Simulation summary

amorphous In-Zn-O with In:Zn = 1:1, O atom (of those within 4 Å) whose 1s level changes most at an O vacancy (charge 0) / LAK ΔSCF on r2SCAN geometries (remark: not checked against measurements; a learned potential made the glass; some sites may ionize in a larger cell; some sites aren't minima in HSE06; some sites include a lasting rearrangement of the glass) / mean O 1s binding energy of 15 sites minus that of all O atoms in the defect-free film: -0.03 eV / O 1s core-level binding energy shift relative to the O average in the defect-free film (minimum over 15 sites): -0.52 eV / O 1s chemical shift with respect to the average O 1s binding energy in the defect-free film, highest of 15 sites: 0.67 eV / dispersion (1 s.d.) of oxygen 1s core-level shifts among 15 sites: 0.33 eV / mean O 1s binding-energy shift of the 5 sites coordinated by 2 In and 2 Zn, referenced to the mean for O in the defect-free film: -0.02 eV / mean O 1s binding-energy shift of the 5 sites coordinated by 1 In and 3 Zn, referenced to the mean for O in the defect-free film: 0.15 eV
RbHg2 (Imma, no. 74), structure optimized with r2SCAN, axes chosen so that c > b > a / r2SCAN+SOC + Boltzmann transport with a constant mean free path (remark: the same calculation in r2SCAN missed its lab check) / effective carrier density derived from the magnitude of the averaged Hall coefficient at 295 K: 2.88 ×10²² cm⁻³ / Hall mobility per nanometre of carrier mean free path (T = 295 K): 0.929 cm²/(V s)
wet-etch step in which aqueous F⁻ together with NH4⁺ breaks the Si-O bond of Si(OH)F2-OSiH3 (cluster model for SiO2), 3 additional explicit water molecules, 1 M preassociated etchant, associative pathway / DLPNO-CCSD(T)/CBS//B3LYP-D4 plus ωB97M-V/SMD solvation (remark: this method missed its lab check; the vibrations don't confirm a saddle) / free energy of the Si–O bond-breaking transition state TS4 relative to the isolated reactants at 25 °C: 43.4 kJ/mol
Cl on O's site in amorphous In-Ga oxide (In:Ga = 1:5), at an O site originally bonded to Ga at 1.84 Å, Ga at 1.84 Å, Ga at 1.92 Å / HSE06 (remark: a learned potential made the glass; not checked against measurements; one site in one model; includes a lasting rearrangement of the glass) / reaction energy for filling the oxygen vacancy with ½Cl2 (charge state 0 → +1, Fermi level at the CBM, negative if favorable): -1.23 eV / reaction energy for filling the oxygen vacancy with ½Cl2 (charge state +2 → +1, Fermi level at the CBM, negative if favorable): -2.97 eV
HfZrO4 (Pc), interstitial H next to interstitial H, polar orthorhombic phase, Hf and Zr in alternate (001) planes, charge -1, spin 1/2, about C1 symmetry, nucleus: Zr with 1 H at 2.10 Å and 7 O at 2.10 to 2.37 Å, with the most spin / DD-PBE0 on HSE06 geometries (remark: hardly checked against measurements for such a metal; this charge is never the stable one; the orbital term is left out, and may be large; the isotropic part lacks core polarization) / anisotropic component (A∥ − A_iso)/2 of the ⁹¹Zr hyperfine tensor: -8.42 MHz
native copper oxide modeled as Cu2O(100) with 5.6 bridging OH nm⁻², reaction OH* + AcOH → OAc* + H2O (AcOH = acetic acid), A = 1.43 nm² per cell / r2SCAN+rVV10 (remark: this method missed its lab check on barriers) / activation barrier from the adsorbed state: 0.49 eV / ΔE_TS (vs. separated reactants): -0.46 eV
diamond cubic Si (Fd-3m), Pt on Si's site, charge -1, spin 1/2, about C1 symmetry, nucleus: Si with 4 Si at 2.35 to 2.36 Å, 3.73 Å from the atom with the most spin / HSE06 (remark: not the lowest state that a search found; the ground state is unsure; the isotropic part lacks core polarization) / ²⁹Si Fermi contact term: -32.8 MHz / anisotropic ²⁹Si hyperfine constant b (A∥ = a + 2b): -3.58 MHz
amorphous InGaZnO4 of low density (5.24 g/cm³), O atom (bonded to 1 In, 1 Ga and 1 Zn; 3.26 Å from the defect) at an O vacancy (charge 0; the missing O was bonded to 1 In, 1 Ga and 2 Zn; nearest metals Ga at 1.5 Å, In at 1.9 Å, Zn at 2.4 Å, Zn at 2.5 Å and Zn at 3.6 Å) / HSE06 on r2SCAN geometries (remark: such values missed their lab check; a learned potential made the glass) / ¹⁷O quadrupolar coupling constant C_Q: 4.76 MHz
amorphous oxide with a metal composition of In:Ga:Zn = 1:3:2, O atom (bonded to 1 In and 2 Ga at 1.79 to 2.30 Å), melt-quench model no. 7, without defects / r2SCAN with semicore states (remark: such values missed their lab check; a learned potential made the glass) / ¹⁷O quadrupolar coupling constant C_Q: 5.79 MHz
thermal ALD of Ir on Ir(111) from IrCl(CO)3, then SiH4, doses: 10 Pa for 2 s then 100 Pa for 10 s, with 5 s purges / a mean-field microkinetic model on r2SCAN+rVV10//rev-vdW-DF2 (worse than guessing on published processes) (remark: this model missed its lab check; the model has no sink for the precursor's carbon, so any that stays limits growth; some by-products' volatility is assumed; self-limited growth, with solid Ir3Si5 favoured) / net Ir atom uptake per ALD cycle at 100 °C: 0.28 atoms/nm²
amorphous oxide with a metal composition of In:Ga:Zn = 2:2:1, Zn atom (bonded to 4 O; 3.75 Å from the defect) at interstitial H (charge -1; as H on metal; nearest metals Ga at 1.7 Å, Zn at 1.7 Å, In at 3.0 Å, Ga at 3.0 Å and In at 3.2 Å) / r2SCAN (remark: not checked against measurements; a learned potential made the glass; usually not the lowest form at this charge; includes a lasting rearrangement of the glass; without the cell's charged background, about 0.2 eV higher per unit of positive charge; with the core hole its sign may differ) / initial-state Zn 1s core-level binding energy shift relative to the Zn average in the defect-free film: -0.11 eV / change in the atom's initial-state Zn 1s binding energy on introducing the defect: 0.25 eV
gaseous CoI3 / PBE0-D3(BJ) (remark: a ground state's spin is unsure) / energy of the quintet relative to the triplet: -6.7 kJ/mol
gas-phase reaction Ru(acac)2 → Ru(acac) + acac, acac: acetylacetonato / ωB97M(2)//PBE0-D3(BJ) (remark: not checked against measurements; a ground state's spin is unsure) / bond dissociation enthalpy at 298 K: 445.8 kJ/mol
appearance of I⁺ from gaseous SiFI3 under electron impact (co-products: SiFI2 + 2 e⁻) / r2SCAN-D4//ωB97X-D3(BJ) (remark: not checked against measurements) / thermodynamic threshold (T = 0 K): 13.26 eV
amorphous In-Zn-O with In:Zn = 2:1, In atom (neighbours O at 2.09, 2.10, 2.17, 2.22, 2.23 and 2.62 Å; nearest metal Zn at 2.97 Å; 5.44 Å from the defect) at an O vacancy (charge +1; the missing O was bonded to 2 In and 2 Zn; nearest metals In at 1.8 Å, Zn at 2.3 Å, Zn at 2.6 Å, In at 2.6 Å and Zn at 3.3 Å) / LAK on r2SCAN geometries (remark: a learned potential made the glass; it may ionize in a larger cell; this form is never the stable one in HSE06) / s-orbital spin population in the atom's PAW sphere: 0.002 electrons / p spin population ρ_p inside the atom's PAW sphere: 0.001 electrons / d contribution to the atomic spin moment inside the PAW sphere: 0.000 electrons
gas-phase dissociation Sr(C5Me5)2⁺ → Sr(C5Me5) + C5Me5⁺ / ωB97M-V//ωB97X-D3(BJ) (remark: not checked against measurements) / 0 K dissociation energy: 3.92 eV
free-standing (01-11) film of 6 cation layers cut from hexagonal (P-3m1) La2O3, planes indexed in a 3.9 × 3.9 × 6.1 Å lattice, (2×1) surface mesh, loading of 3 HCl/55 Å² on each face / r2SCAN+rVV10 (remark: not checked against measurements; sensitive to the arrangement of H) / mean M–(μ_4-O) bond distance on the face with the higher vacuum energy level: 2.40 Å / mean atoms-in-molecules (AIM) charge per O atom bonded to 4 cations at the face whose vacuum level lies higher: -1.36 e / mean M–(μ_5-O) bond distance on the face with the higher vacuum energy level: 2.59 Å / mean atoms-in-molecules (AIM) charge per O atom bonded to 5 cations at the face whose vacuum level lies higher: -1.39 e / average bond length of 5-fold cation-coordinated OH at the termination with the higher vacuum level: 2.73 Å / average partial charge (Bader) on OH attached to 5 cations on the face where the vacuum level is higher: -0.80 e
wurtzite aluminum nitride (P63mc, no. 186), Mo(Al) / r2SCAN with HSE06 band edges / upper limit of the stable charge-state range: 3 e / minimum stable charge state: -2 e
SrNi2As2 (I4/mmm, no. 139), r²SCAN geometry / LAK + Boltzmann transport with a constant mean free path (remark: not checked against measurements) / transverse ordinary magnetoresistance Δρ/ρ_0 (three-axis mean, B × mean free path = 100 T·nm): 1.1 % / transverse ordinary magnetoresistance Δρ/ρ_0 (three-axis mean, B × mean free path = 1000 T·nm): 34 % / longitudinal Lorentz-force magnetoresistance Δρ/ρ_0 (three-axis mean, B × mean free path = 100 T nm): 0.39 % / longitudinal Lorentz-force magnetoresistance Δρ/ρ_0 (three-axis mean, B × mean free path = 1000 T nm): 10 %
the gas-phase dissociation nPrCHO⁺ → CH3CH2CH2CO + H⁺, parent molecule: butanal / ωB97M-V//ωB97X-D3(BJ) (remark: not checked against measurements) / 0 K dissociation energy: 7.50 eV
OH-terminated α-cristobalite SiO2(101) bearing 4.9 single Si–OH groups per square nanometer, C atom (in C6H18N3Zr; bonded to 3 H and N; one of 6 alike) of the adsorbed product of the step O-H* + Zr(NMe2)4 → O-Zr(NMe2)3* + HNMe2, θ = 0.61 nm⁻² / r2SCAN+rVV10 (remark: the product may have lower forms) / minimum bond distance r_min(C–H): 1.09 Å / longest C–H bond length: 1.10 Å / d_C-N: 1.46 Å / vertical offset Δz from the highest non-H atom of the pre-adsorption surface: 1.3 Å
subsurface interstitial O under the Si-terminated CoSi2(111) surface, the most weakly bound atom of an adsorbed layer of 10.1 O atoms/nm² (5 per cell), with the others left on the surface, most stable site 2.58 to 5.16 Å deep / rev-vdW-DF2 (remark: the layer reconstructs the surface, and other reconstructions may be lower; metastable, as a structure with a displaced host atom lies lower) / vibrational wavenumber of O in the frozen host (lowest of its three modes): 275 cm-1 / ν_mid(O) (middle of 3 modes, fixed host): 618 cm-1 / O local vibrational mode (LVM) frequency, highest of three, host frozen: 705 cm-1
amorphous Al2O3 bearing 7.2 OH groups per square nanometer, C atom (bonded to H, C and N; 2.2 Å above the adsorbate-free surface's top heavy atom) of intact adsorbed imidazole, θ = 0.90 nm⁻² / PBEsol ΔSCF on r2SCAN+rVV10 geometries (remark: not checked against measurements; one small patch, and a learned potential made the glass; the surface is metastable, as it has a lower form) / core-level C 1s binding-energy shift (relative to C bonded to H, C and N in gaseous imidazole, 1.37 and 1.37 Å from its heavy neighbours): 0.53 eV
beta-Ga2O3 (C2/m), C on O's site next to C on O's site, charge +2, on the O site with 3 Ga at 1.84 to 1.94 Å, atom: Ga with 3 O at 1.80 to 1.85 Å and 1 C at 2.01 Å, 2.0 Å from the defect / r2SCAN ΔSCF (remark: such values missed their lab check, which had only other elements) / Ga 2p XPS chemical shift vs. the equivalent site in the defect-free crystal: 1.01 eV / Ga 2p XPS chemical shift vs. the mean of all gallium sites in the defect-free crystal: 1.06 eV / initial-state Ga 2p binding-energy shift with respect to the corresponding site in the pristine crystal: 1.24 eV / core-hole screening component of the gallium 2p XPS chemical shift vs. the same crystallographic site in the defect-free crystal: -0.23 eV